{"compound": "2H-MoSe2 (P63/mmc) with P on 1.56% of the Se sites (5.0×10²⁰ cm⁻³)", "system": "bulk layered crystal, periodic array of neutral dopants, at the undoped r2SCAN+rVV10 lattice", "method": "r²SCAN on r²SCAN+rVV10 geometries", "remark": "the same calculation in HSE06 missed its lab check", "Δm*_opt/m*_opt due to SOC (undoped host, rigid bands, same p) [%]": 0.0}
{"compound": "gas-phase reaction Zr(NEtMe)4 + NH3 → Zr(NH2)(NEtMe)3 + HNEtMe", "method": "transition-state theory on ωB97M(2)//PBE0-D3(BJ)", "remark": "not checked against measurements; the barrier from the reactants' complex may be much higher", "log10 of the rate per molecule in s⁻¹ at a co-reactant partial pressure of 100 Pa and 200 °C": -0.4, "log10 of the rate per molecule in s⁻¹ at a co-reactant partial pressure of 100 Pa and 300 °C": 0.0, "log10 of the rate per molecule in s⁻¹ at a co-reactant partial pressure of 100 Pa and 400 °C": 0.3}
{"compound": "Br-doped Ru(10-11) (one substitutional dopant, site 4.4 Å below the surface)", "method": "BEEF-vdW on rescaled rev-vdW-DF2 geometries", "remark": "the same calculation in rev-vdW-DF2 missed its lab check on pure metals", "E_sub (Br from HBr(g) − ½H2(g), Ru to Ru(s)) [eV]": 4.33}
{"compound": "gas-phase reaction ZnMe(NHiPr) → ZnMe + NHiPr", "method": "a collision-limit estimate on ωB97M-V//PBE0-D3(BJ)", "remark": "not checked against measurements", "log10 of the upper limit to the high-pressure-limit rate constant (s⁻¹) at 200 °C": -17.9, "log10 of the upper limit to the high-pressure-limit rate constant (s⁻¹) at 300 °C": -11.6, "log10 of the upper limit to the high-pressure-limit rate constant (s⁻¹) at 400 °C": -7.1}
{"compound": "disordered RuO2 layer on Ru(0001), with 3.8 OH per nm² (a model of ruthenium's native oxide)", "system": "reaction O-[C3H9Si]* + HfCl4 → O-HfCl3* + [C3H9Si]Cl at a full inhibitor layer of (dimethylamino)trimethylsilane (bound by SiMe3(NMe2) + H* → SiC3H9* + C2H7N; 2.5 per nm²), 1.57 nm² cell, gas at 10 Pa", "method": "transition-state theory on rev-vdW-DF2//r²SCAN+rVV10", "remark": "not checked against measurements; its electronic state is in doubt; one patch of a glass that a learned potential made; with estimated vibrations", "log10 of the rate constant from the adsorbed state in s⁻¹ at 250 °C": -13.6}
{"compound": "MeOH adsorbed on 4H-SiC(0001), with one H on each top Si atom", "system": "coverage 1.02 per nm², intact", "method": "ωB97M-V//r²SCAN+rVV10", "remark": "not checked against measurements", "binding energy to the surface (negative if bound) [eV]": -0.19}
{"compound": "Si–O bond-breaking step in the wet etching of SiO2 (modeled by the Si(OH)3-OSi(OH)3 cluster) by aqueous HF with HCl", "system": "associative mechanism, 3 additional explicit waters, preformed etchant complex at 1 mol/L", "method": "ωB97M-V/C-PCM//B3LYP-D4", "remark": "this method missed its lab check; the change with temperature is unreliable", "log10 of the Eyring rate constant per bond (s⁻¹) at 80 °C and 1 M preassociated etchant": 3.4}
{"compound": "amorphous InGaZnO4 (cooled at 3 K/ps)", "system": "Zn atom (bonded to 4 O at 1.88 to 2.01 Å), defect-free, quenched sample 8", "method": "HSE06 on r²SCAN geometries", "remark": "such values missed their lab check; a learned potential made the glass", "⁶⁷Zn quadrupolar coupling constant C_Q [MHz]": 21.9}
{"compound": "hydrogenated amorphous silicon carbide (a-SiC:H, 42 at.% H, Si40C44H60 cell)", "system": "reaction Si-C + H2 → Si-H + H-C of one molecule with one Si-C bond, at one 2.1 Å bond picked for a low product, with the attacked Si bonded to 4 C, and the leaving C to 4 Si at angles of 98°, 109° and 128° to the bond, in the product", "method": "r²SCAN+rVV10", "remark": "the glass is a bond-switching model", "attacked-Si Bader charge [e]": 2.69, "atoms-in-molecules (AIM) net charge of the leaving carbon [e]": -2.08, "AIM charge on the attacking hydrogen atom from the reactant molecule [e]": -0.67, "net atomic charge of the transferred H from Bader analysis [e]": 0.00}
{"compound": "RhAl", "space_group": "Pm-3m, no. 221", "system": "self-supporting film (orientation (110), thickness 0.42 nm), 2 ML, T = 300 K, I ∥ [001]", "method": "PBEsol on rescaled r²SCAN geometries", "remark": "not checked against measurements", "Sharvin conductance per unit width with EF shifted by -0.2 eV [G₀/nm]": 5.47, "Sharvin conductance per unit width with EF shifted by -0.1 eV [G₀/nm]": 5.13, "Sharvin conductance per unit width with EF shifted by +0.1 eV [G₀/nm]": 4.73, "Sharvin conductance per unit width with EF shifted by +0.2 eV [G₀/nm]": 4.86}
{"compound": "Pt2Si", "space_group": "I4/mmm, no. 139", "system": "Si excess of 0.2 at.%", "method": "RPBE + dilute-defect thermodynamics", "remark": "the same calculation in r2SCAN missed its lab check on diffusion in compounds; a lower path may exist", "Q_eff for basal-plane diffusion via Si vacancies at 300 °C, E_f + Em [eV]": 5.41, "effective activation energy for diffusion in the basal plane via the Pt antisite-vacancy pair at 300 °C (formation + migration) [eV]": 10.06, "effective activation energy for diffusion in the basal plane via the Si antisite-vacancy pair at 300 °C (formation + migration) [eV]": 0.63}
{"compound": "bare Si(100) in the p(2×2) buckled-dimer reconstruction", "system": "surface Si atom (bonded to H and 3 Si; 0.3 Å below the adsorbate-free surface's top heavy atom) beside reacted trisilylamine (split into H8NSi3 (on Si) and H (on Si)), surface coverage 0.85 nm⁻²", "method": "r²SCAN+rVV10", "remark": "other products may be lower", "bonded Si–H distance [Å]": 1.49, "min. Si-Si bond distance [Å]": 2.36, "max. Si-Si bond distance [Å]": 2.41}
{"compound": "W on In's site with added H near the interface of amorphous HfO2 on amorphous In3GaZn2O8", "system": "3.0 Å into the amorphous In3GaZn2O8 from interface 1", "method": "TASK", "remark": "one site in one model; a metastable level in HSE06; the glass itself may hold the carrier; the same calculation in HSE06 missed its lab check", "ε(+2/+1) − E_VBM, a-In3GaZn2O8 [eV]": 1.51}
{"compound": "thermal ALD of PtSi on Si-terminated PtSi(011) (axes b < a < c) from Pt(MeCp)(CH3)3, then SiH2Cl2", "system": "doses: 10 Pa for 2 s then 100 Pa for 10 s, with 5 s purges", "method": "a mean-field microkinetic model on optB88-vdW//rev-vdW-DF2 (worse than guessing on published processes)", "remark": "this model missed its lab check; growth from the precursor alone may be false; the model has no sink for the precursor's carbon, so any that stays limits growth; some by-products' volatility is assumed; saturation is unsure, as dense layers rebuild the surface; no growth of PtSi, with solid C favoured; that may be false, as this functional puts deposition too far uphill; not yet steady", "net GPC (Pt, 300 °C) [atoms/nm²]": 0.00, "net GPC (Si, 300 °C) [atoms/nm²]": 0.00, "net GPC (Pt, 400 °C) [atoms/nm²]": 0.074, "net GPC (Si, 400 °C) [atoms/nm²]": 0.022}
{"compound": "amorphous oxide with a metal composition of In:Ga:Zn = 5:1:6", "system": "O atom (bonded to 1 In and 3 Zn at 2.00 to 2.17 Å), pristine structure from quench run 2", "method": "HSE06 on r²SCAN geometries", "remark": "such values missed their lab check; a learned potential made the glass", "C_Q (e²qQ/h) of ¹⁷O [MHz]": 1.98}
{"compound": "gas-phase dissociative ionization e⁻ + MoCp2(NH2)2 → MoCp(NH2)2 + Cp⁺ + 2 e⁻", "method": "ωB97M-V//ωB97X-D3(BJ)", "remark": "not checked against measurements; a ground state's spin is unsure", "0 K thermochemical limit for the reaction [eV]": 10.63}